With LAK, we obtain for CoPd5 (Cmmm, no. 65) a net magnetization of 0.65 μB/atom.